DFT results

Q: What does HISS+SOC give for a (100)-oriented film of AgZn2GaS4 (approximately 11 Å in thickness, {110}-oriented with respect to the parent tetragonal axes)?
A: The electron affinity is 4.2 eV.

Q: What does r²SCAN give for the (11-20) face of trigonal CaAg2S2 (#164) (6.2 Å thick film)?
A: The electron affinity is 3.4 eV.

Task: estimate the HSEsol result for a Pt dopant on a Rh site in a sheet of RhAlCl6 (1 out of 4).
Answer: electron affinity 5.0 eV

Q: What does HSE06 give for the (010) face of monoclinic Mg2Cd2HgS5 (#8) (4.1 Å thick film)?
A: The electron affinity is 3.4 eV.

Q: What does mBEEF give for the (11-20) face of trigonal RbPbTlBr6 (#149) (7.5 Å thick film)?
A: The electron affinity is 5.1 eV.

Q: What does r²SCAN+D3(BJ) give for a two-dimensional structure of trigonal MgI2 (#156) (4L)?
A: The electron affinity is 2.6 eV.

Task: estimate the r²SCAN+rVV10 result for the (100) face of tetragonal BeCdSn2As4 (#82) (5.8 Å thick film).
Answer: electron affinity 4.2 eV

Task: estimate the r²SCAN+D3(BJ) result for the (100) face of tetragonal GaAl2N3 (#119) (6.3 Å thick film).
Answer: electron affinity 3.3 eV

Task: estimate the r²SCAN+D3(BJ)-ATM result for the (001) face of monoclinic VAlO3 (#11) (14.0 Å thick film) (remark: not the ground state).
Answer: electron affinity 5.0 eV

Q: What does LDA give for the (100) face of monoclinic Pb4STe3 (#12) (14.5 Å thick film)?
A: The electron affinity is 4.4 eV.

Task: estimate the r²SCAN+D3(BJ) result for a sheet of Hf2S3Se (Pm) (3 layers).
Answer: electron affinity 5.2 eV

Task: estimate the PBEsol result for the (11-20) face of rhombohedral CdAlAsSe (#160) (4.1 Å thick film).
Answer: electron affinity 3.6 eV

Q: What does vdW-DF2 give for the (11-20) face of trigonal LaPtSbO6 (#149) (5.3 Å thick film)?
A: The electron affinity is 5.6 eV.

Task: estimate the HSE06+D3 result for a sheet of In2S3 (Cm) (3 layers) (remark: doubtful).
Answer: electron affinity 4.8 eV

Q: What does PBEsol give for the (11-20) surface of Ba2TlPCl2 (P-6m2) (8.9 Å film)?
A: The electron affinity is 2.4 eV.

Q: What does WC give for the (100) face of tetragonal La2Mn2O3Se2 (#139) (4.0 Å thick film) (remark: not the ground state)?
A: The electron affinity is 3.7 eV.

Q: What does LDA give for the (100) face of tetragonal Cs2TiClBr5 (#107) (3.7 Å thick film)?
A: The electron affinity is 4.7 eV.

Q: What does N12 give for the (110) face of monoclinic MnGa2O4 (#12) (11.5 Å thick film) (remark: not the ground state)?
A: The electron affinity is 3.7 eV.

Task: estimate the r²SCAN+SOC result for the (001) face of scheelite LiYF4 (10.7 Å thick film).
Answer: electron affinity 1.3 eV

Q: What does PBEsol give for the (010) face of monoclinic RuP4 (9.3 Å thick film)?
A: The electron affinity is 4.9 eV.

Q: What does vdW-DF-C09 give for the (100) face of monoclinic RbAgO2 (#15) (9.8 Å thick film)?
A: The electron affinity is 4.5 eV.

Q: What does rVV10 give for a two-dimensional structure of triclinic NiV2F12 (#2) (1 layer thick)?
A: The electron affinity is 7.1 eV.

Task: estimate the r²SCAN result for the (11-20) face of rhombohedral Sn2Ge3Se2Te3 (#160) (6.3 Å thick film).
Answer: electron affinity 4.2 eV

Q: What does HSE06 give for the (010) face of orthorhombic Sc2Ga3AlN6 (#65) (6.4 Å thick film)?
A: The electron affinity is 3.1 eV.

Task: estimate the HSE12 result for a sheet of Ga2TeSe (C2/m) (3 layers).
Answer: electron affinity 3.8 eV

Q: What does vdW-DF-cx give for the (11-20) surface of BaPdO3 (P63mc) (8.5 Å film)?
A: The electron affinity is 3.5 eV.

Q: What does PBEsol give for the (010) face of orthorhombic CaO2 (#33) (3.6 Å thick film)?
A: The electron affinity is 2.4 eV.

Task: estimate the HSE06 result for the (110) surface of CaPtP (Pmc21) (11.5 Å film).
Answer: electron affinity 3.4 eV

Task: estimate the HSE06 result for the (001) face of monoclinic Pb2RuBiO6 (#14) (4.2 Å thick film) (remark: not the ground state).
Answer: electron affinity 3.9 eV

Q: What does HISS give for the (110) face of monoclinic Rb2Cd2SSe2 (#12) (4.1 Å thick film)?
A: The electron affinity is 1.8 eV.

Task: estimate the vdW-DF3-opt2 result for the (100) face of tetragonal Cd2SeTe (#129) (4.2 Å thick film).
Answer: electron affinity 4.4 eV

Q: What does HISS give for a (010) film of SiS2 (about 12 Å thick, with Te for the outermost S)?
A: The electron affinity is 3.7 eV.